r2SCAN meta-GGA run on an O vacancy with added N near the interface of amorphous Al2O3 on amorphous InGaZnO4, 6.6 Å into the amorphous InGaZnO4 from interface 2 (remark: one site in one model; a metastable level in HSE06; the glass itself may hold the carrier; includes a wider rearrangement of the stack; an unsure charge correction; its depth differs with its charge; the same calculation in HSE06 missed its lab check) finished: ε(+2/+1) − E_VBM, a-InGaZnO₄ = 1.18 eV
r2SCAN meta-GGA run on C_O with added H near the a-SiO₂/a-InGaZnO₄ interface, at a depth of 6.7 Å in amorphous InGaZnO₄ from interface 2 (remark: one site in one model; a metastable level in HSE06; the glass itself may hold the carrier; includes a wider rearrangement of the stack; an unsure charge correction; the same calculation in HSE06 missed its lab check) finished: ε(+4/+3) − E_VBM, a-InGaZnO₄ = 1.16 eV
r2SCAN meta-GGA run on a Ga vacancy with added H near the interface of amorphous HfO2 on amorphous InGaZnO4, 1.0 Å into the amorphous InGaZnO4 from interface 1 (remark: one site in one model; a metastable level in HSE06; the glass itself may hold the carrier; includes a wider rearrangement of the stack; an unsure charge correction; the same calculation in HSE06 missed its lab check) finished: ε(+3/+2) − E_VBM, a-InGaZnO₄ = 0.92 eV